Calculations on tetragonal IrYC (space group P42/mmc) with DFT-r2SCAN yield an average QTAIM charge of Y of 1.90 e, an average QTAIM charge of Ir of -0.51 e and an average QTAIM charge of C of -1.39 e.

With DFT-r2SCAN, we obtain for monoclinic ordered Zr0.5Ti0.5Ni (space group P21/m) an average QTAIM charge of Zr of 1.47 e, an average QTAIM charge of Ti of 1.31 e and an average QTAIM charge of Ni of -1.39 e.

Calculations on Ba6Pd3Au (space group P21/m) with DFT-r2SCAN yield an average QTAIM charge of Ba of 1.06 e, an average QTAIM charge of Pd of -1.63 e and an average QTAIM charge of Au of -1.47 e.

Calculations on CsCo2PuBr8 (space group R-3) with r²SCAN+U yield an average QTAIM charge of Cs of 0.89 e, an average QTAIM charge of Co of 1.09 e, an average QTAIM charge of Pu of 2.00 e and an average QTAIM charge of Br of -0.63 e.

Calculations on monoclinic Pt4Ni3B2 (space group C2/m) with DFT-r2SCAN yield an average QTAIM charge of Ni of 0.25 e, an average QTAIM charge of Pt of -0.27 e and an average QTAIM charge of B of 0.16 e.

With r²SCAN+rVV10, we obtain for P4O7Se (space group P-1) an average QTAIM charge of P of 2.79 e, an average QTAIM charge of O of -1.56 e and an average QTAIM charge of Se of -0.23 e.

Calculations on rhombohedral Al3Co3Si (space group R-3m) with DFT-r2SCAN yield an average QTAIM charge of Co of -1.91 e, an average QTAIM charge of Al of 1.97 e and an average QTAIM charge of Si of -0.18 e.

With DFT-r2SCAN, we obtain for orthorhombic RuSc3 (space group Pnma) an average QTAIM charge of Sc of 1.11 e and an average QTAIM charge of Ru of -3.33 e.

Calculations on orthorhombic IrZr2CaO8 (space group Cmmm) with DFT-r2SCAN yield an average QTAIM charge of Ca of 1.61 e, an average QTAIM charge of Zr of 2.67 e, an average QTAIM charge of Ir of 2.36 e and an average QTAIM charge of O of -1.16 e.

Calculations on CdAt3 (space group C2) with r²SCAN+rVV10 yield an average QTAIM charge of Cd of 0.69 e and an average QTAIM charge of At of -0.23 e.

Calculations on tetragonal MgCuO2 (space group I41/amd) with r²SCAN+U yield an average QTAIM charge of Cu of 1.14 e, an average QTAIM charge of Mg of 1.75 e and an average QTAIM charge of O of -1.45 e.

Calculations on orthorhombic Sc4NCl6 (space group Pbam) with DFT-r2SCAN yield an average QTAIM charge of Sc of 1.69 e, an average QTAIM charge of N of -2.15 e and an average QTAIM charge of Cl of -0.77 e.

With r²SCAN+rVV10, we obtain for triclinic C9H12N8 (space group P-1) an average QTAIM charge of C of 0.89 e, an average QTAIM charge of H of 0.25 e and an average QTAIM charge of N of -1.37 e.

With r²SCAN+rVV10, we obtain for Sr2InSbP (space group P21/m) an average QTAIM charge of Sr of 1.42 e, an average QTAIM charge of In of 0.11 e, an average QTAIM charge of Sb of -1.27 e and an average QTAIM charge of P of -1.68 e.

With DFT-r2SCAN, we obtain for hexagonal In3AuBa3Ge2 (space group P-62m) an average QTAIM charge of Ba of 1.20 e, an average QTAIM charge of Au of -1.17 e, an average QTAIM charge of In of 0.00 e and an average QTAIM charge of Ge of -1.21 e.

Calculations on monoclinic ordered ZrBr1.5Cl1.5 (space group Pm) with r²SCAN+rVV10 yield an average QTAIM charge of Zr of 1.93 e, an average QTAIM charge of Br of -0.61 e and an average QTAIM charge of Cl of -0.67 e.

Calculations on tetragonal ZnLiFrS2 (space group I-4m2) with DFT-r2SCAN yield an average QTAIM charge of Fr of 0.82 e, an average QTAIM charge of Li of 0.87 e, an average QTAIM charge of Zn of 0.88 e and an average QTAIM charge of S of -1.29 e.

Calculations on ScAuZn (space group P-6m2) with DFT-r2SCAN yield an average QTAIM charge of Sc of 1.63 e, an average QTAIM charge of Au of -1.45 e and an average QTAIM charge of Zn of -0.17 e.

With r²SCAN+U, we obtain for rhombohedral SrNiSe2O8 (space group R-3) an average QTAIM charge of Sr of 1.72 e, an average QTAIM charge of Ni of 1.45 e, an average QTAIM charge of Se of 2.94 e and an average QTAIM charge of O of -1.13 e.

Calculations on Ca3Mg2Ag (space group Cmmm) with DFT-r2SCAN yield an average QTAIM charge of Ca of 1.24 e, an average QTAIM charge of Mg of -0.95 e and an average QTAIM charge of Ag of -1.83 e.

With DFT-r2SCAN, we obtain for monoclinic RuNa2H2F8 (space group C2/m) an average QTAIM charge of Na of 0.92 e, an average QTAIM charge of Ru of 2.22 e, an average QTAIM charge of H of 0.76 e and an average QTAIM charge of F of -0.70 e.

With r²SCAN+rVV10, we obtain for rhombohedral BiBa8Sb3At4 (space group R-3m) an average QTAIM charge of Ba of 1.33 e, an average QTAIM charge of Bi of -1.81 e, an average QTAIM charge of Sb of -1.86 e and an average QTAIM charge of At of -0.82 e.

With DFT-r2SCAN, we obtain for Pd4Ag3Zn2 (space group C2/m) an average QTAIM charge of Pd of -0.28 e, an average QTAIM charge of Ag of 0.04 e and an average QTAIM charge of Zn of 0.50 e.

Calculations on orthorhombic ordered SrIn0.25Al0.75 (space group Pmm2) with DFT-r2SCAN yield an average QTAIM charge of Sr of 1.30 e, an average QTAIM charge of In of -1.72 e and an average QTAIM charge of Al of -1.16 e.